We ran DFT (PBEsol) on TiVO4 [Pc] ((010) in-plane biaxial strain of -3%) and found that its unit cell dimension a is 5.252 angstrom, its length of lattice vector b is 4.716 angstrom, its cell length c is 5.237 angstrom, its ρ_calc is 4.605 g/cc, its average distance from each atom to its closest neighbor is 1.889 angstrom and its shortest Ti nearest-neighbour distance is 1.922 angstrom.
When MgZnSn2O6 [R3] is calculated with HSE06@PBE, the calculated band gap is 3.76 eV.
When Ag2CuSn [P21/m] (+0.5% [001] uniaxial strain) is calculated with DFT (PBEsol), the density of states within about 0.2 eV of the Fermi energy is 0.249 states/eV per atom, the strain energy is 0.053 meV/atom and the uniaxial stress σ (positive in tension) is 0.192 GPa.
When MnSe [P63/mmc] ((10-10) in-plane biaxial strain of +1.5%) is calculated with DFT (PBE) (remark: without LO-TO splitting), the ω_max(Γ) is 189 cm-1.